{"formula": "C14H10O2N2Cl2", "sg": "P-1, no. 2", "xc": "r2SCAN + SOC", "valence spin splitting [meV]": 0.00, "valence spin splitting coefficient α [eV Å]": 0.00, "conduction spin splitting [meV]": 0.00, "conduction spin splitting coefficient α [eV Å]": 0.00}
{"formula": "SrK2I2Br2", "sg": "C2/m, no. 12", "xc": "r2SCAN + SOC", "valence spin splitting [meV]": 0.00, "valence spin splitting coefficient α [eV Å]": 0.00, "conduction spin splitting [meV]": 0.00, "conduction spin splitting coefficient α [eV Å]": 0.00}
{"formula": "Ga2Mg2SeS4", "sg": "P-3m1, no. 164", "xc": "r2SCAN + SOC", "valence spin splitting [meV]": 0.00, "valence spin splitting coefficient α [eV Å]": 0.00, "conduction spin splitting [meV]": 0.00, "conduction spin splitting coefficient α [eV Å]": 0.00}
{"formula": "SnFrSb", "sg": "P63mc, no. 186", "xc": "r2SCAN + SOC", "valence spin splitting [meV]": 210, "conduction spin splitting [meV]": 120, "conduction spin splitting coefficient α [eV Å]": 1.4}
{"formula": "TiCs2Te2Se", "sg": "P-1, no. 2", "xc": "r2SCAN + SOC", "valence spin splitting [meV]": 0.00, "valence spin splitting coefficient α [eV Å]": 0.00, "conduction spin splitting [meV]": 0.00, "conduction spin splitting coefficient α [eV Å]": 0.00}
{"formula": "CuLa2RbSe3S", "sg": "Cmcm, no. 63", "xc": "r2SCAN + SOC", "valence spin splitting [meV]": 0.00, "valence spin splitting coefficient α [eV Å]": 0.00, "conduction spin splitting [meV]": 0.00, "conduction spin splitting coefficient α [eV Å]": 0.00}
{"formula": "C6H7NS", "sg": "Pc, no. 7", "xc": "r2SCAN + SOC", "valence spin splitting [meV]": 0.00, "conduction spin splitting [meV]": 0.00}
{"formula": "KAsF6 (potassium hexafluoroarsenate)", "sg": "R-3, no. 148", "xc": "r2SCAN + SOC", "valence spin splitting [meV]": 0.00, "valence spin splitting coefficient α [eV Å]": 0.00, "conduction spin splitting [meV]": 0.00, "conduction spin splitting coefficient α [eV Å]": 0.00}